Formula  Space group  Functional  Result
Sc2Ti2C  P-3m1  r²SCAN  density 3.75 g/cm³; energy above competing phases 76 meV/atom; cohesive energy 5.38 eV/atom; states at Fermi level 0.63 per eV per atom
rhombohedral VWF6  R-3  r²SCAN  density 5.40 g/cm³; energy above competing phases 117 meV/atom; cohesive energy 5.03 eV/atom; states at Fermi level 0.24 per eV per atom
monoclinic Na8Fe3S8  C2  r²SCAN  density 2.48 g/cm³; energy above competing phases 15 meV/atom; cohesive energy 3.52 eV/atom
orthorhombic Na3CrP2  Ibam  r2SCAN+rVV10  density 2.35 g/cm³; cohesive energy 2.83 eV/atom; states at Fermi level 0.275 per eV per atom